First-principles data

SrNi₂V₂O₈ (I4₁cd, #110) / r2SCAN+U / 3d-projected electron count per Ni site in the occupied bands: 8.2 / centre of gravity of the occupied Ni 3d states with respect to the top of the valence band: -2.32 eV / 3d-projected electron count per V site in the occupied bands: 2.9 / centre of gravity of the occupied V 3d states with respect to the top of the valence band: -3.34 eV / 2p-projected electron count per O site in the occupied bands: 4.9 / centre of gravity of the occupied O 2p states with respect to the top of the valence band: -2.54 eV
La₃Ni₂Si₃ (Cmcm, #63) / r2SCAN / 5d-projected electron count per La site in the occupied bands: 2.3 / E_F-referenced center of mass of the occupied La 5d partial DOS: -2.21 eV / 4f-projected electron count per La site in the occupied bands: 0.2 / E_F-referenced center of mass of the occupied La 4f partial DOS: -1.54 eV / 3d-projected electron count per Ni site in the occupied bands: 8.8 / E_F-referenced center of mass of the occupied Ni 3d partial DOS: -2.12 eV
Ba₄AgTlI₂ (P2/m, #10) / r2SCAN+rVV10 / 6p-projected electron count per Tl site in the occupied bands: 3.4 / E_F-referenced center of mass of the occupied Tl 6p partial DOS: -0.55 eV / 5p-projected electron count per I site in the occupied bands: 5.7 / E_F-referenced center of mass of the occupied I 5p partial DOS: -4.99 eV
NaMgBr₂Cl (Cmcm, #63) / r2SCAN / 4p-projected electron count per Br site in the occupied bands: 5.7 / centre of gravity of the occupied Br 4p states with respect to the top of the valence band: -1.36 eV / 3p-projected electron count per Cl site in the occupied bands: 5.8 / centre of gravity of the occupied Cl 3p states with respect to the top of the valence band: -1.96 eV
Y₂Pt₅Cu₂Zn (P4/mbm, #127) / r2SCAN / 4d-projected electron count per Y site in the occupied bands: 2.1 / E_F-referenced center of mass of the occupied Y 4d partial DOS: -3.48 eV / 5d-projected electron count per Pt site in the occupied bands: 9.1 / E_F-referenced center of mass of the occupied Pt 5d partial DOS: -3.34 eV / 3d-projected electron count per Cu site in the occupied bands: 9.7 / E_F-referenced center of mass of the occupied Cu 3d partial DOS: -3.29 eV
Zr18Co5Sn4 (Pm) / r2SCAN / 4d-projected electron count per Zr site in the occupied bands: 3.1 / E_F-referenced center of mass of the occupied Zr 4d partial DOS: -1.68 eV / 3d-projected electron count per Co site in the occupied bands: 7.8 / E_F-referenced center of mass of the occupied Co 3d partial DOS: -2.17 eV / 5s-projected electron count per Sn site in the occupied bands: 1.4 / E_F-referenced center of mass of the occupied Sn 5s partial DOS: -7.87 eV
Cu₂CoTi₃S₈ (R3̄m, #166) / r2SCAN / 3p-projected electron count per S site in the occupied bands: 4.7 / E_F-referenced center of mass of the occupied S 3p partial DOS: -3.98 eV
Ba₂Zn₃ (R3̄m, #166) / r2SCAN / 5p-projected electron count per Ba site in the occupied bands: 6.0 / E_F-referenced center of mass of the occupied Ba 5p partial DOS: -14.13 eV / 3d-projected electron count per Zn site in the occupied bands: 10 / E_F-referenced center of mass of the occupied Zn 3d partial DOS: -7.40 eV
CaCu₂O₃ (Cmmm, #65) / r2SCAN+U / 3d-projected electron count per Cu site in the occupied bands: 9.2 / centre of gravity of the occupied Cu 3d states with respect to the top of the valence band: -3.82 eV / 2p-projected electron count per O site in the occupied bands: 5.2 / centre of gravity of the occupied O 2p states with respect to the top of the valence band: -2.85 eV
LiMgAuS₂ (Pccm, #49) / r2SCAN / 5d-projected electron count per Au site in the occupied bands: 9.5 / centre of gravity of the occupied Au 5d states with respect to the top of the valence band: -3.30 eV / 3p-projected electron count per S site in the occupied bands: 5.1 / centre of gravity of the occupied S 3p states with respect to the top of the valence band: -2.38 eV
Ba₃SrGe₂O₈ (P3̄m1, #164) / r2SCAN / 5p-projected electron count per Ba site in the occupied bands: 5.9 / centre of gravity of the occupied Ba 5p states with respect to the top of the valence band: -10.59 eV / 4s-projected electron count per Ge site in the occupied bands: 0.5 / centre of gravity of the occupied Ge 4s states with respect to the top of the valence band: -5.62 eV / 4p-projected electron count per Ge site in the occupied bands: 1.0 / centre of gravity of the occupied Ge 4p states with respect to the top of the valence band: -2.89 eV
Ca₄Ni₃CoSi₈O₂₄ (P2, #3) / r2SCAN+U / 3d-projected electron count per Ni site in the occupied bands: 8.2 / centre of gravity of the occupied Ni 3d states with respect to the top of the valence band: -2.58 eV / 3d-projected electron count per Co site in the occupied bands: 7.2 / centre of gravity of the occupied Co 3d states with respect to the top of the valence band: -2.12 eV / 3p-projected electron count per Si site in the occupied bands: 0.9 / centre of gravity of the occupied Si 3p states with respect to the top of the valence band: -5.49 eV
Sc2Zn16In (R3m) / r2SCAN / 5p-projected electron count per In site in the occupied bands: 3.6 / E_F-referenced center of mass of the occupied In 5p partial DOS: -3.79 eV
Li₂TaNbO₆ (R3, #146) / r2SCAN / 5d-projected electron count per Ta site in the occupied bands: 2.3 / centre of gravity of the occupied Ta 5d states with respect to the top of the valence band: -3.33 eV / 4d-projected electron count per Nb site in the occupied bands: 2.5 / centre of gravity of the occupied Nb 4d states with respect to the top of the valence band: -3.40 eV / 2p-projected electron count per O site in the occupied bands: 5.0 / centre of gravity of the occupied O 2p states with respect to the top of the valence band: -1.92 eV
Sc8RhGa2 (C2/m) / r2SCAN / 4p-projected electron count per Ga site in the occupied bands: 2.9 / E_F-referenced center of mass of the occupied Ga 4p partial DOS: -2.06 eV
ZrFe4Ge6 (I-42m) / r2SCAN / 4d-projected electron count per Zr site in the occupied bands: 2.9 / E_F-referenced center of mass of the occupied Zr 4d partial DOS: -2.75 eV / 3d-projected electron count per Fe site in the occupied bands: 7.1 / E_F-referenced center of mass of the occupied Fe 3d partial DOS: -2.03 eV / 4s-projected electron count per Ge site in the occupied bands: 1.4 / E_F-referenced center of mass of the occupied Ge 4s partial DOS: -8.95 eV
SrZnGaGe₂ (I4̄m2, #119) / r2SCAN / 4s-projected electron count per Ge site in the occupied bands: 1.5 / E_F-referenced center of mass of the occupied Ge 4s partial DOS: -9.14 eV / 4p-projected electron count per Ge site in the occupied bands: 3.3 / E_F-referenced center of mass of the occupied Ge 4p partial DOS: -3.57 eV
SrCa₂PdN (P4/mmm, #123) / r2SCAN / 4d-projected electron count per Pd site in the occupied bands: 9.8 / E_F-referenced center of mass of the occupied Pd 4d partial DOS: -2.39 eV / 2p-projected electron count per N site in the occupied bands: 4.9 / E_F-referenced center of mass of the occupied N 2p partial DOS: -1.99 eV
vanadium dioxyfluoride (VO₂F) (P1, #1) / r2SCAN / 3d-projected electron count per V site in the occupied bands: 2.8 / centre of gravity of the occupied V 3d states with respect to the top of the valence band: -3.57 eV / 2p-projected electron count per O site in the occupied bands: 4.6 / centre of gravity of the occupied O 2p states with respect to the top of the valence band: -2.42 eV / 2p-projected electron count per F site in the occupied bands: 5.6 / centre of gravity of the occupied F 2p states with respect to the top of the valence band: -3.91 eV
C₁₇H₁₇NO₂S (P1̄, #2) / r2SCAN+rVV10 / 2p-projected electron count per C site in the occupied bands: 2.9 / centre of gravity of the occupied C 2p states with respect to the top of the valence band: -4.83 eV / 1s-projected electron count per H site in the occupied bands: 0.7 / centre of gravity of the occupied H 1s states with respect to the top of the valence band: -5.62 eV / 2p-projected electron count per O site in the occupied bands: 4.8 / centre of gravity of the occupied O 2p states with respect to the top of the valence band: -4.08 eV
CsSbClF₃ (I4̄2m, #121) / r2SCAN / 5p-projected electron count per Cs site in the occupied bands: 6.0 / centre of gravity of the occupied Cs 5p states with respect to the top of the valence band: -6.45 eV / 5s-projected electron count per Sb site in the occupied bands: 1.7 / centre of gravity of the occupied Sb 5s states with respect to the top of the valence band: -6.05 eV / 5p-projected electron count per Sb site in the occupied bands: 1.2 / centre of gravity of the occupied Sb 5p states with respect to the top of the valence band: -4.14 eV
BaLa₂Ti₃O₁₀ (P2₁/m, #11) / r2SCAN / 3d-projected electron count per Ti site in the occupied bands: 2.0 / centre of gravity of the occupied Ti 3d states with respect to the top of the valence band: -2.82 eV / 2p-projected electron count per O site in the occupied bands: 4.9 / centre of gravity of the occupied O 2p states with respect to the top of the valence band: -1.91 eV
BaCu2Sn (P63/mmc) / r2SCAN / 5p-projected electron count per Sn site in the occupied bands: 3.9 / E_F-referenced center of mass of the occupied Sn 5p partial DOS: -2.81 eV
Ni5Cu7 (C2/m) / r2SCAN / 3d-projected electron count per Ni site in the occupied bands: 8.9 / E_F-referenced center of mass of the occupied Ni 3d partial DOS: -1.71 eV / 3d-projected electron count per Cu site in the occupied bands: 9.8 / E_F-referenced center of mass of the occupied Cu 3d partial DOS: -3.00 eV